DFT results

LDA predicts that ordered BiI1.5Cl1.5 in #43 has a volume of 35.4 Å³ per atom.

r2SCAN gives lithium nickel oxide in #14 a volume of 8.3 Å³ per atom.

r2SCAN+D4 gives (C4H8O2)(Br2) in #12 a density of 2.35 g/cm³ and an energy above competing phases of 254 meV/atom.

r2SCAN gives Na4CuO4 in C2/m a largest atomic moment of 0.23 μB, a magnetisation of 0.10 T and a lead of parallel spins over the best other order of -0.1 meV per magnetic atom.